Relaxed structures from a DFT study of AlCp adsorbed on Al/Cu-terminated θ-CuAl2(101)

They can include metastable forms and reference structures, such as a clean host or a free molecule. Learned potentials proposed many of the starting structures, and made any amorphous part.

A slab (Al49C5Cu24H5), relaxed in rev-vdW-DF2 with the first 30 atoms held:
83
Lattice="12.0884 0 0 -3.0221 11.6434 0 0 0 25" pbc="T T F"
Al 3.979 2.763 6
Al 10.023 2.763 6
Al 0.957 6.644 6
Al 7.001 6.644 6
Al -2.065 10.525 6
Al 3.979 10.525 6
Cu 0 1.254 6.348
Cu 6.044 1.254 6.348
Cu 3.022 5.135 6.348
Cu 9.066 5.135 6.348
Cu 0 9.016 6.348
Cu 6.044 9.016 6.348
Al 0.957 3.626 6.696
Al 7.001 3.626 6.696
Al 3.979 7.507 6.696
Al 10.023 7.507 6.696
Al 0.957 11.388 6.696
Al 7.001 11.388 6.696
Al 2.065 1.235 7.896
Al 8.11 1.235 7.896
Al -0.957 5.116 7.896
Al 5.088 5.116 7.896
Al 2.065 8.997 7.896
Al 8.11 8.997 7.896
Cu 3.022 3.607 8.244
Cu 9.066 3.607 8.244
Cu 0 7.488 8.244
Cu 6.044 7.488 8.244
Cu 3.022 11.369 8.244
Cu 9.066 11.369 8.244
Al 5.072 2.089 8.582
Al 11.117 2.083 8.593
Al 2.056 5.96 8.593
Al 8.09 5.957 8.588
Al -0.978 9.846 8.589
Al 5.07 9.848 8.576
Al 0.966 11.352 9.732
Al 0.97 3.557 9.763
Al 7.013 3.564 9.763
Al 4.002 7.446 9.756
Al 10.031 7.442 9.755
Al 7.018 11.327 9.756
Cu 9.049 2.034 10.143
Cu -0.015 5.918 10.143
Cu 6.032 5.918 10.149
Cu 2.994 9.797 10.132
Cu 9.057 9.798 10.143
Cu 3.007 2.039 10.151
Al 0.966 0.487 10.501
Al 6.995 0.482 10.515
Al 4.002 4.352 10.486
Al 10.034 4.362 10.504
Al 0.968 8.242 10.496
Al 7.029 8.24 10.499
Al 5.042 1.989 11.639
Al 2.016 5.836 11.618
Al 8.066 5.865 11.64
Al 5.08 9.77 11.556
Al 11.084 1.987 11.651
Al -1.022 9.747 11.658
Cu 3.023 0.43 12.038
Cu 9.091 0.419 12.039
Cu 0.016 4.298 12.036
Cu 6.077 4.285 12.044
Cu 3.069 8.157 12.027
Cu 9.084 8.175 12.038
Al 7.704 2.49 12.346
Al 4.654 6.296 12.341
Al -1.363 6.384 12.334
Al 1.608 10.271 12.265
Al 7.726 10.277 12.333
Al 1.65 2.505 12.351
Al 3.493 9.126 14.092
H 4.989 11.389 15.22
H 6.125 8.945 15.376
C 5.098 9.187 15.641
C 4.498 10.479 15.558
C 3.132 10.354 15.945
H 2.396 11.154 15.948
C 4.101 8.266 16.068
H 4.235 7.194 16.193
C 2.884 8.987 16.253
H 1.928 8.561 16.547

A slab (Al49C5Cu24H5), relaxed in rev-vdW-DF2 with the first 30 atoms held:
83
Lattice="12.0884 0 0 -3.0221 11.6434 0 0 0 25" pbc="T T F"
Al 3.979 2.763 6
Al 10.023 2.763 6
Al 0.957 6.644 6
Al 7.001 6.644 6
Al -2.065 10.525 6
Al 3.979 10.525 6
Cu 0 1.254 6.348
Cu 6.044 1.254 6.348
Cu 3.022 5.135 6.348
Cu 9.066 5.135 6.348
Cu 0 9.016 6.348
Cu 6.044 9.016 6.348
Al 0.957 3.626 6.696
Al 7.001 3.626 6.696
Al 3.979 7.507 6.696
Al 10.023 7.507 6.696
Al 0.957 11.388 6.696
Al 7.001 11.388 6.696
Al 2.065 1.235 7.896
Al 8.11 1.235 7.896
Al -0.957 5.116 7.896
Al 5.088 5.116 7.896
Al 2.065 8.997 7.896
Al 8.11 8.997 7.896
Cu 3.022 3.607 8.244
Cu 9.066 3.607 8.244
Cu 0 7.488 8.244
Cu 6.044 7.488 8.244
Cu 3.022 11.369 8.244
Cu 9.066 11.369 8.244
Al 5.067 2.078 8.594
Al 11.102 2.073 8.605
Al 2.044 5.959 8.593
Al 8.091 5.972 8.586
Al -0.978 9.84 8.606
Al 5.081 9.843 8.584
Al 7.002 3.586 9.728
Al 3.99 7.443 9.742
Al 0.966 3.562 9.762
Al 10.032 7.452 9.766
Al 0.955 11.336 9.751
Al 7.008 11.329 9.767
Cu 3.003 2.046 10.149
Cu -0.016 5.926 10.148
Cu 3.017 9.805 10.126
Cu 9.033 2.025 10.173
Cu 6.028 5.926 10.157
Cu 9.058 9.81 10.151
Al 7 0.508 10.43
Al 0.951 0.5 10.508
Al 3.976 4.382 10.506
Al 10.028 4.368 10.513
Al 0.97 8.288 10.532
Al 7.035 8.252 10.505
Al 2.012 5.886 11.646
Al 8.072 5.877 11.646
Al 5.059 9.74 11.613
Al 5.02 1.979 11.686
Al 11.072 1.979 11.664
Al -0.961 9.787 11.673
Cu 3.016 0.429 12.03
Cu 0.015 4.298 12.035
Cu 6.044 4.309 12.032
Cu 3.047 8.206 12.012
Cu 9.106 8.199 12.047
Cu 9.025 0.408 12.108
Al 7.688 2.544 12.296
Al -1.348 6.402 12.338
Al 4.672 6.407 12.337
Al 7.762 10.323 12.327
Al 1.939 10.586 12.315
Al 1.652 2.508 12.362
Al 7.135 0.113 13.762
H 3.659 9.464 15.59
H 6.159 10.483 15.569
C 8.16 0.824 15.737
H 8.992 1.523 15.706
C 3.921 10.516 15.665
C 5.239 11.054 15.658
H 1.92 11.531 15.747
C 3.004 11.605 15.747
C 6.781 1.168 15.783
H 6.372 2.175 15.817

A slab (Al49C5Cu24H5), relaxed in rev-vdW-DF2 with the first 30 atoms held:
83
Lattice="12.0884 0 0 -3.0221 11.6434 0 0 0 25" pbc="T T F"
Al 3.979 2.763 6
Al 10.023 2.763 6
Al 0.957 6.644 6
Al 7.001 6.644 6
Al -2.065 10.525 6
Al 3.979 10.525 6
Cu 0 1.254 6.348
Cu 6.044 1.254 6.348
Cu 3.022 5.135 6.348
Cu 9.066 5.135 6.348
Cu 0 9.016 6.348
Cu 6.044 9.016 6.348
Al 0.957 3.626 6.696
Al 7.001 3.626 6.696
Al 3.979 7.507 6.696
Al 10.023 7.507 6.696
Al 0.957 11.388 6.696
Al 7.001 11.388 6.696
Al 2.065 1.235 7.896
Al 8.11 1.235 7.896
Al -0.957 5.116 7.896
Al 5.088 5.116 7.896
Al 2.065 8.997 7.896
Al 8.11 8.997 7.896
Cu 3.022 3.607 8.244
Cu 9.066 3.607 8.244
Cu 0 7.488 8.244
Cu 6.044 7.488 8.244
Cu 3.022 11.369 8.244
Cu 9.066 11.369 8.244
Al 5.067 2.08 8.587
Al 11.114 2.074 8.581
Al 2.036 5.958 8.597
Al 8.089 5.958 8.594
Al 5.073 9.843 8.591
Al -0.968 9.857 8.584
Al 0.968 3.554 9.744
Al 10.017 7.48 9.71
Al 7.005 3.565 9.755
Al 3.994 7.444 9.759
Al 0.97 11.331 9.762
Al 7.013 11.322 9.758
Cu 3.015 2.039 10.142
Cu 9.05 2.038 10.138
Cu 6.028 5.92 10.147
Cu 3.01 9.8 10.145
Cu 9.053 9.812 10.148
Cu -0.033 5.915 10.161
Al 0.987 0.485 10.501
Al 7.01 0.485 10.503
Al 3.994 4.366 10.506
Al 10.019 4.377 10.471
Al 0.963 8.254 10.507
Al 7.01 8.254 10.503
Al 5.04 1.992 11.649
Al 11.098 1.969 11.592
Al 2.04 5.88 11.618
Al -1 9.752 11.644
Al 5.045 9.754 11.645
Al 8.056 5.871 11.668
Cu 3.053 0.412 12.045
Cu 9.091 0.43 12.035
Cu 0.045 4.287 12.036
Cu 6.063 4.304 12.039
Cu 3.048 8.181 12.034
Cu 9.063 8.209 12.032
Al -1.361 6.474 12.246
Al 1.707 2.499 12.333
Al 7.694 2.505 12.316
Al 4.692 6.392 12.35
Al 1.669 10.268 12.338
Al 7.698 10.281 12.349
Al 10.904 4.38 14.024
H 10.032 1.853 15.209
H 8.275 3.909 15.252
C 10.252 2.872 15.518
C 9.323 3.96 15.537
C -0.569 3.374 15.931
H 0.354 2.802 15.982
C 10.02 5.125 15.966
H 9.6 6.124 16.043
C -0.711 4.765 16.202
H 0.086 5.441 16.5

A slab (Al49C5Cu24H5), relaxed in rev-vdW-DF2 with the first 30 atoms held:
83
Lattice="12.0884 0 0 -3.0221 11.6434 0 0 0 25" pbc="T T F"
Al 3.979 2.763 6
Al 10.023 2.763 6
Al 0.957 6.644 6
Al 7.001 6.644 6
Al -2.065 10.525 6
Al 3.979 10.525 6
Cu 0 1.254 6.348
Cu 6.044 1.254 6.348
Cu 3.022 5.135 6.348
Cu 9.066 5.135 6.348
Cu 0 9.016 6.348
Cu 6.044 9.016 6.348
Al 0.957 3.626 6.696
Al 7.001 3.626 6.696
Al 3.979 7.507 6.696
Al 10.023 7.507 6.696
Al 0.957 11.388 6.696
Al 7.001 11.388 6.696
Al 2.065 1.235 7.896
Al 8.11 1.235 7.896
Al -0.957 5.116 7.896
Al 5.088 5.116 7.896
Al 2.065 8.997 7.896
Al 8.11 8.997 7.896
Cu 3.022 3.607 8.244
Cu 9.066 3.607 8.244
Cu 0 7.488 8.244
Cu 6.044 7.488 8.244
Cu 3.022 11.369 8.244
Cu 9.066 11.369 8.244
Al 5.066 2.078 8.593
Al 11.114 2.091 8.586
Al 2.043 5.959 8.606
Al 8.103 5.962 8.584
Al -0.987 9.835 8.605
Al 5.067 9.841 8.594
Al 7.012 3.562 9.742
Al 7.002 11.348 9.728
Al 0.966 3.571 9.766
Al 10.03 7.447 9.767
Al 3.976 7.456 9.75
Al 0.966 11.324 9.762
Cu 3.006 2.045 10.148
Cu 6.038 5.925 10.126
Cu 3.002 9.809 10.149
Cu 9.05 2.045 10.157
Cu -0.008 5.929 10.152
Cu 9.033 9.788 10.172
Al 7 8.271 10.429
Al 0.962 0.487 10.513
Al 6.998 0.501 10.506
Al 3.991 4.407 10.533
Al 10.057 4.37 10.505
Al 0.951 8.263 10.508
Al 5.034 2.005 11.647
Al 11.094 1.996 11.646
Al 8.081 5.859 11.611
Al 2.061 5.906 11.673
Al -1.016 9.742 11.663
Al 5.02 9.743 11.686
Cu 3.037 0.418 12.035
Cu 9.067 0.427 12.032
Cu 0.04 4.317 12.047
Cu 6.069 4.326 12.012
Cu 3.016 8.193 12.03
Cu 9.026 8.17 12.106
Al 1.674 2.521 12.338
Al 7.693 2.526 12.337
Al -1.309 6.437 12.33
Al 4.965 6.712 12.314
Al 7.687 10.305 12.296
Al 1.651 10.271 12.361
Al 7.134 7.873 13.76
H 8.351 5.788 15.523
C 7.83 6.737 15.626
H 9.499 8.231 15.614
H 5.676 6.12 15.658
C 6.419 6.912 15.699
C 8.434 8.024 15.687
C 6.152 8.308 15.786
H 5.168 8.77 15.822
C 7.4 8.992 15.781
H 7.534 10.07 15.809

A slab (Al49C5Cu24H5), relaxed in rev-vdW-DF2 with the first 30 atoms held:
83
Lattice="12.0884 0 0 -3.0221 11.6434 0 0 0 25" pbc="T T F"
Al 3.979 2.763 6
Al 10.023 2.763 6
Al 0.957 6.644 6
Al 7.001 6.644 6
Al -2.065 10.525 6
Al 3.979 10.525 6
Cu 0 1.254 6.348
Cu 6.044 1.254 6.348
Cu 3.022 5.135 6.348
Cu 9.066 5.135 6.348
Cu 0 9.016 6.348
Cu 6.044 9.016 6.348
Al 0.957 3.626 6.696
Al 7.001 3.626 6.696
Al 3.979 7.507 6.696
Al 10.023 7.507 6.696
Al 0.957 11.388 6.696
Al 7.001 11.388 6.696
Al 2.065 1.235 7.896
Al 8.11 1.235 7.896
Al -0.957 5.116 7.896
Al 5.088 5.116 7.896
Al 2.065 8.997 7.896
Al 8.11 8.997 7.896
Cu 3.022 3.607 8.244
Cu 9.066 3.607 8.244
Cu 0 7.488 8.244
Cu 6.044 7.488 8.244
Cu 3.022 11.369 8.244
Cu 9.066 11.369 8.244
Al 5.069 2.086 8.577
Al 11.11 2.084 8.589
Al 2.05 5.971 8.582
Al 8.095 5.965 8.593
Al -0.966 9.842 8.594
Al 5.067 9.838 8.588
Al 0.964 3.592 9.728
Al 7.017 3.565 9.756
Al 3.99 7.446 9.763
Al 10.036 7.44 9.763
Al 0.98 11.328 9.76
Al 7.008 11.324 9.755
Cu 2.993 2.034 10.132
Cu 9.056 2.036 10.142
Cu 6.026 5.915 10.143
Cu 3.009 9.799 10.15
Cu 9.051 9.8 10.144
Cu -0.016 5.922 10.151
Al 0.97 0.479 10.496
Al 7.028 0.478 10.499
Al 3.973 4.363 10.515
Al 10.029 4.371 10.5
Al 0.978 8.236 10.487
Al 7.011 8.244 10.503
Al 5.08 2.007 11.557
Al 2.019 5.871 11.639
Al -1.006 9.72 11.621
Al 5.043 9.746 11.64
Al 11.062 1.985 11.657
Al 8.06 5.87 11.652
Cu 3.072 0.399 12.037
Cu 9.083 0.413 12.037
Cu -0.004 4.315 12.035
Cu 6.068 4.301 12.039
Cu 3.053 8.167 12.044
Cu 9.081 8.181 12.036
Al 1.597 2.512 12.253
Al 7.725 2.515 12.333
Al 4.681 6.373 12.345
Al 1.634 10.18 12.346
Al 7.702 10.266 12.335
Al -1.374 6.389 12.351
Al 3.458 1.42 14.091
H 4.895 3.755 15.157
H 6.072 1.339 15.413
C 4.415 2.849 15.521
C 5.037 1.571 15.655
C 3.047 2.713 15.896
H 2.297 3.5 15.862
C 4.05 0.647 16.102
C 2.818 1.353 16.248
H 1.179 11.227 16.268
H 1.866 0.921 16.544
